Calculated properties

Within r²SCAN with HSE06 band edges, Mo3Cr deposited on amorphous HfO2 (remark: a learned potential made the glass; doubtful) is found to have a Schottky barrier to the valence band of 3.90 eV.
amorphous HfO1.71N0.19/GaN was studied in r²SCAN with hybrid band edges (remark: a learned potential made the glass), where its valence-edge offset (hole barrier) equals 0.458 eV.
Au3Ni deposited on amorphous SiO2 was studied in r²SCAN with HSE06 band edges (remark: a learned potential made the glass; doubtful), where its Schottky barrier to the valence band equals 4.33 eV.
Au3Ca deposited on amorphous ZrO2 was studied in r²SCAN with HSE06 band edges (remark: a learned potential made the glass; doubtful), where its Schottky barrier to the valence band equals 4.08 eV.